Calculated properties

DFT (PBEsol) gives Al<sub>4</sub>ZnLiNi<sub>4</sub>Fe<sub>2</sub> in Pm a magnetic moment of 0.11 μ_B/atom.
DFT (PBE) gives Cr2AsSb in P-6m2 a magnetic moment of 1.34 μ_B/atom.
RPBE gives NiCoBr<sub>4</sub> in P2/m a magnetic moment of 0.83 μ_B/atom.
DFT (PBEsol) predicts that the (100) surface of FeCoB2 in Pmn21 (7.5 Å film) has a magnetic moment of 0.28 μ_B/atom.
rVV10 gives a two-dimensional structure of rhombohedral CrCl<sub>3</sub> (1L nanosheet) a magnetic moment of 0.75 μ_B/atom.
DFT (PBEsol) predicts that the (111) face of Pd<sub>3</sub>Gd in Pm-3m (9.4 Å thick layer) has a magnetic moment of 1.77 μ_B/atom.
DFT-LDA gives a two-dimensional structure of CrBr<sub>2</sub> in C2/m (1L nanosheet) (remark: not the ground state) a magnetic moment of 1.33 μ_B/atom.
DFT-LDA gives a thin film exposing the (010) face of CoFe<sub>2</sub> (approximately 8 Å thick, {110} in cubic notation) a magnetic moment of 2.24 μ_B/atom.
DFT (PBEsol) predicts that the (10-11) face of Fe<sub>2</sub>O<sub>3</sub> in R-3c (5.8 Å thick layer) has a magnetic moment of 0.79 μ_B/atom.
DFT (PBEsol) gives the (001) surface of Co3Se4 in C2/m (5.3 Å film) a magnetic moment of 0.16 μ_B/atom.
DFT (PBEsol) predicts that the (110) face of tetrataenite (FeNi) (8.7 Å thick layer) has a magnetic moment of 1.68 μ_B/atom.
DFT (PBE) gives the (110) face of SrEuO<sub>2</sub> in P4/mmm (7.7 Å thick layer) a magnetic moment of 1.73 μ_B/atom.
DFT (PBEsol) predicts that a thin film exposing the (110) face of AgLi (~11 Å thick, outermost Li replaced by Mn) has a magnetic moment of 0.84 μ_B/atom.
DFT-LDA predicts that the (100) surface of Fe2SeTe in Pmmn (7.8 Å film) has a magnetic moment of 0.49 μ_B/atom.
r2SCAN meta-GGA gives Ni a magnetic moment of 0.74 μ_B/atom. Measurements on it find a saturation moment per atom of 0.616 μB (extrapolated to 0 K).
DFT (PBE) predicts that the (010) face of CoMnP in Pnma (3.4 Å thick layer) has a magnetic moment of 1.13 μ_B/atom.
PBE+U gives a thin film exposing the (100) face of VO<sub>2</sub> (~9 Å thick, outermost O replaced by S) a magnetic moment of 0.36 μ_B/atom.
DFT (PBE) gives FeSb in P6<sub>3</sub>/mmc (remark: doubtful) a magnetic moment of 0.74 μ_B/atom.
rSCAN predicts that NdLaO<sub>3</sub> in P3m1 has a magnetic moment of 0.60 μ_B/atom.
vdW-DF-cx gives Fe<sub>2</sub>CdBa<sub>3</sub>O<sub>6</sub> in C2/m a magnetic moment of 0.55 μ_B/atom.
DFT (PBEsol) gives the (001) face of MnS in Fm-3m (7.4 Å thick layer) (remark: not the ground state) a magnetic moment of 2.27 μ_B/atom.
DFT (PBE) predicts that the (001) face of bcc Fe (12.7 Å thick layer) has a magnetic moment of 2.45 μ_B/atom.
DFT (PBEsol) gives a thin film exposing the (110) face of TiO<sub>2</sub> (~10 Å thick, outermost O replaced by Se) a magnetic moment of 0.02 μ_B/atom.
r2SCAN meta-GGA gives a (0001) film of CoNi2 (about 12 Å thick ({111} on the underlying cubic axes), with Pt for the outermost Ni) a magnetic moment of 0.94 μ_B/atom.